First-principles data

crystal & symmetry & system & functional & remark & result & measured \\
\hline
triclinic TeSe3O & P1 & +1% biaxial strain parallel to (010) & r2SCAN & - & calculated lowest direct band-gap energy E_dir 1.608 eV & - \\
cubic ScHfIrAg & F-43m & with the lattice vectors of ScHfIrRh & HSE06 & - & density of states within about 0.2 eV of the Fermi energy 0.569 states/eV per atom; average electron speed at the Fermi level 4.403 10⁵ m/s & - \\
orthorhombic ordered Sr0.5Ca0.5ZrO3 & Imm2 & - & mTASK & - & calculated lowest direct band-gap energy E_dir 5.284 eV & - \\
tetragonal Zr2Ta2Pt & I4/mmm & - & LDA & - & volume 18.2 Å³ per atom & - \\
trigonal HfTa2W3 & P-3m1 & with the lattice vectors of TiTa2W3 & r²SCAN+SOC & - & density of states within about 0.2 eV of the Fermi energy 0.940 states/eV per atom & - \\
rhombohedral MgRh5 & R32 & under 6 GPa & r2SCAN & without LO-TO splitting & maximum zone-center phonon frequency (no LO-TO splitting) 342 1/cm & - \\
Pd6CuAu2Zn3 & Cmmm & - & HSEsol & - & calculated band gap Eg 0.00 eV & - \\
orthorhombic Ga2O3 & Pnma & with the lattice vectors of Sc2O3 & r2SCAN & - & mean distance to the closest neighbouring atom 1.871 angstrom; average distance from the Ga site to its first coordination shell 2.326 angstrom & - \\
RbLaHgBr6 & P312 & at 1 GPa & HSEsol & - & volume 36.0 Å³ per atom & - \\
tetragonal Na2SrBiF & P4/mmm & - & LDA & without LO-TO splitting & maximum zone-center phonon frequency (no LO-TO splitting) 247 1/cm & - \\
BaScAgS2Se & Cmcm & at 1 GPa & PBEsol & without LO-TO splitting & maximum zone-center phonon frequency (no LO-TO splitting) 306 1/cm & - \\
rhombohedral Ba2Au & R-3m & - & PET-OMAD-S (machine-learned potential) & without LO-TO splitting & maximum zone-center phonon frequency (no LO-TO splitting) 88 1/cm & - \\
monoclinic Ca2CN2I2 & C2/m & - & r2SCAN & - & mass density 3.354 g/cc; mean distance to the closest neighbouring atom 2.132 angstrom; lattice parameter a 9.286 angstrom; b lattice parameter 4.130 angstrom; lattice constant c 9.704 angstrom; angle β between the conventional lattice vectors a and c 95.67 deg & - \\
tetragonal RuIn3 & P42/mnm & +1% biaxial strain parallel to (110) & optPBE-vdW & - & strain-induced change in total energy 2.067 meV per atom; average in-plane stress (tensile positive) 1.453 GPa & - \\
NaN3 & I4/mcm & - & r²SCAN+D3(BJ)-ATM & - & volume 12.2 Å³ per atom & - \\
trigonal BaCdCu2P2 & P-3m1 & - & HSE06 & - & volume 19.5 Å³ per atom & - \\
Na2PbCdCl6 & R3 & - & GW (G₀W₀@HSE06) & - & calculated band gap Eg 5.88 eV & - \\
trigonal ordered TiS0.5SeTe0.5 & P3m1 & - & r²SCAN+rVV10 & - & lowest optical phonon frequency at Γ (imaginary shown as negative) 27.72 1/cm & - \\
orthorhombic Mg2CrSO8 & Amm2 & - & DD-r²SCANH & - & calculated band gap Eg 5.23 eV & - \\
trigonal ordered Ti0.5Zr0.5Se2 & P-3m1 & - & rVV10 & - & density of states within about 0.2 eV of the Fermi energy 0.233 states/eV per atom & - \\
MgVGe & P4/nmm & at 4 GPa & HSE06 & - & density of states within about 0.2 eV of the Fermi energy 0.424 states/eV per atom & - \\
tetragonal Ta2Au3 & P4/nmm & - & BEEF-vdW & - & ΔHf 0.06 eV/atom & - \\
orthorhombic Sc2CuAl & Amm2 & - & PBEsol & without LO-TO splitting & maximum zone-center phonon frequency (no LO-TO splitting) 331 1/cm & - \\
rhombohedral Ba2CuO2F & R-3m & +1% biaxial strain parallel to (0001) & PBEsol & without LO-TO splitting & maximum zone-center phonon frequency (no LO-TO splitting) 641 1/cm & - \\
cubic Ba2ScHfO6 & Fm-3m & - & TM & - & volume 14.6 Å³ per atom & - \\
tetragonal NbNiCu2 & P4mm & with the lattice vectors of MoNiCu2 & HISS & without LO-TO splitting & maximum zone-center phonon frequency (no LO-TO splitting) 281 1/cm & - \\
rhombohedral Cd7Se6Te & R3m & - & r2SCAN & - & lattice parameter a 4.381 angstrom; lattice constant c 75.08 angstrom; mass density 5.543 g/cc; mean distance to the closest neighbouring atom 2.665 angstrom & - \\
rhombohedral ordered In1.5Ga0.5S1.5Se1.5 & R3 & -2% biaxial strain parallel to (0001) & r2SCAN & - & strain component in the direction normal to (0001) 1.715 % & - \\
tetragonal V2MoAu & P4/mmm & with the lattice vectors of Ti2MoAu & HSE06 & - & calculated band gap Eg 0.00 eV & - \\
tetragonal perovskite KNbO3 & - & -3% uniaxial deformation along [001] & r2SCAN & doubtful: two programs disagree under PBEsol & lowest optical phonon frequency at Γ (imaginary shown as negative) -193.9 1/cm & - \\
tetragonal WNi3Zn2 & P4/mmm & - & r2SCAN & - & lattice parameter a 2.665 angstrom; lattice constant c 10.20 angstrom; mass density 11.25 g/cc; mean distance to the closest neighbouring atom 2.517 angstrom; mean nearest-neighbour (NN) distance of zinc for a coordination number of 12 2.555 angstrom & - \\
ZnTe & F-43m & +1% uniaxial strain along [111] & CAM-B3LYP & - & calculated lowest direct band-gap energy E_dir 4.677 eV & unstrained ZnTe (F-43m): band gap = 2.26 eV (bulk) \\